Task: estimate the transition-state theory on CCSD(T)//PBE0-D3(BJ) result for the gas-phase reaction PH2(vinyl) → PH3 + C2H2 (remark: not checked against measurements).
Answer: log10 of the high-pressure rate constant in s⁻¹ (200 °C) -23.0, log10 of the high-pressure rate constant in s⁻¹ (300 °C) -16.7 and log10 of the high-pressure rate constant in s⁻¹ (400 °C) -12.2

Q: What does transition-state theory on CCSD(T)//PBE0-D3(BJ) give for the gas-phase reaction GaH2(OEt) → GaH2(OH) + C2H4 (remark: not checked against measurements)?
A: The log10 of the high-pressure rate constant in s⁻¹ (200 °C) is -16.2, the log10 of the high-pressure rate constant in s⁻¹ (300 °C) is -11.0 and the log10 of the high-pressure rate constant in s⁻¹ (400 °C) is -7.4.

Task: estimate the transition-state theory on ωB97M-V//PBE0-D3(BJ) result for the gas-phase reaction SbH2(NHtBu) → SbH + tBuNH2 (remark: not checked against measurements; the products need a change of spin).
Answer: log10 of the high-pressure rate constant in s⁻¹ (200 °C) -6.9, log10 of the high-pressure rate constant in s⁻¹ (300 °C) -3.3 and log10 of the high-pressure rate constant in s⁻¹ (400 °C) -0.9

Task: estimate the transition-state theory on PBE0-D3(BJ) result for the gas-phase reaction Si(nPr)(OMe)3 → SiH(nPr)(OMe)2 + HCHO (remark: not checked against measurements).
Answer: log10 of the high-pressure rate constant in s⁻¹ (200 °C) -20.3, log10 of the high-pressure rate constant in s⁻¹ (300 °C) -14.5 and log10 of the high-pressure rate constant in s⁻¹ (400 °C) -10.4